reactant complex of the gas-phase reaction MoOCl4 + Si(OH)3(Si(OH)3) → MoO(Si(OH)3)Cl3 + SiCl(OH)3, singlet; second reactant: a molecular model of an oxygen vacancy, which is an Si-Si bond; surface modeled: silica by ωB97X-D3(BJ) → Si-Cl distance (bond that the reaction forms) 3.45 Å, Si-Cl Mayer bond order (bond that the reaction forms) 0.03
amorphous InGaZnO_x (In/Ga/Zn molar ratio 3/1/2), 17 O atoms (those within 4 Å of the defect) at an O vacancy with one H 2.3 Å away (charge -1; as H on metal; the missing O was bonded to 3 In and 1 Ga; the metals nearest to the vacant site are Ga at 1.8 Å, In at 2.1 Å, In at 2.3 Å, In at 2.7 Å and Zn at 3.0 Å) by r²SCAN (remark: not checked against measurements; a learned potential made the glass; the structure isn't a minimum in HSE06; it may ionize in a larger cell; metals trap two of the electrons, and in HSE06 such forms are almost never as stable as charge +1; without the cell's charged background, about 0.2 eV higher per unit of positive charge) → mean initial-state O 1s binding-energy shift (relative to the same atoms without the defect) -0.06 eV